KLiPdF6 (P312) by r²SCAN → enthalpy of formation -2.3 eV atom⁻¹
YRuP (P-62m) by PET-OMat-S (machine-learned potential) → wavenumber of the lowest-lying optical phonon at the Brillouin zone centre (negative if imaginary) 118.0 cm^-1
TiIr7 (Fm-3m) by GGA-PBEsol → atomic volume 14 Å^3/atom
RbAu2PS4 (I222), at the lattice parameters of RbAu2PSe4 by HSE → theoretical min. direct gap 3.213 eV
Ti2Os (P-3m1) by SevenNet-l3i5 (machine-learned potential) → enthalpy of formation -0.6 eV atom⁻¹
NbZn2Si (P4/mmm) by r²SCAN → in-plane ρλ product 7.553 10⁻¹⁶ Ω m², c-axis resistivity–mean free path product 12.16 10⁻¹⁶ Ω m²
Ba3Sr (Pm-3m) by GGA-PBEsol → unit-cell parameter a 6.124 Å, D_calc 3.612 g/cm³, average nearest-neighbor distance 4.330 Å
InGa4P2Bi3 (R3m) by r²SCAN → wavenumber of the lowest-lying optical phonon at the Brillouin zone centre (negative if imaginary) 25.85 cm^-1